Computed values

1. Ca2PtAl3 [P6_3/mmc, hexagonal], neutral V(Al) center, relative to the pure elements, supercell of 36 atoms: PET-OMAD-S (machine-learned potential) formation energy E_f 1.77 eV
2. Ir2Rh (001) surface [I4_1/amd, tetragonal], film thickness 11.4 Å: r2SCAN mean nearest-neighbor separation 2.654 angstrom, slab thickness d between the centres of the outermost atoms 9.424 angstrom, shortest interatomic distance 2.622 angstrom
3. Fe2PtNi [I4/mmm]: r2SCAN near-Fermi-level density of states (DOS, window half-width ≈ 0.2 eV) 0.602 states/eV per atom, avg. Fermi velocity vF 4.972 10⁵ m/s, spin polarization ratio near the Fermi energy -55.05 %, largest on-site spin moment 3.111 Bohr magnetons
4. V5Al (100) surface [Cmmm, orthorhombic], film thickness 8.6 Å: rev-vdW-DF2 near-Fermi-level density of states (DOS, window half-width ≈ 0.2 eV) 1.261 states/eV per atom
5. Cu4ZnAl [C2/m, monoclinic]: r2SCAN (remark: doubtful) near-Fermi-level density of states (DOS, window half-width ≈ 0.4 eV) 0.255 states/eV per atom
6. CsCl-type CaPd (110) surface [Pm-3m, cubic], film thickness 14.7 Å: HISS (remark: doubtful: it includes the strain energy of another functional's geometry) surface formation energy 0.69 J m-2
7. CaZnO2 [P3_121, trigonal]: rigid-ion Morse (force field) atomic volume 13.9 Å^3/atom
8. HgZn2Se2Te (11-20) surface [P3m1, trigonal], film thickness 6.3 Å: HISS CBM depth below vacuum 3.79 eV